At the HSE06 hybrid DFT level, RhAsS (Pca2₁, No. 29) shows a unit-cell edge length a of 5.772 angstrom, a b lattice parameter of 5.782 angstrom, a c-axis length of 5.765 angstrom, a density of 7.246 g/cm^3, an average nearest-neighbour interatomic distance of 2.319 angstrom and a minimum atomic pair distance r_min of 2.280 angstrom. Experiment gives RhAsS (pyrite-type derivative) a density of 7.22 g/cm³ (298 K, X-ray density).
According to r2SCAN+D3(BJ), Sb_Te (next to 1 Hg and 3 Zn) in HgZnSTe (P2, No. 3) (x_Sb = 16.7%) has a unit-cell edge length a of 7.327 angstrom, a b lattice parameter of 4.210 angstrom, a c-axis length of 9.463 angstrom, a mean distance between the dopant and its 4 nearest neighbours of 2.660 angstrom and a per-atom volume change ΔV/V0 of -0.020 %.
At the r2SCAN meta-GGA level, LaPtAlSi₂ (I4mm, No. 107) shows a unit-cell edge length a of 4.379 angstrom and a c-axis length of 9.943 angstrom.
According to r2SCAN meta-GGA, Pb substituting for Al in Co2Al2Si (P-3m1) (1 in 12) has a unit-cell edge length a of 3.881 angstrom, a c-axis length of 4.973 angstrom, a mean distance between the dopant and its 11 nearest neighbours of 2.754 angstrom and a per-atom volume change ΔV/V0 of 2.409 %.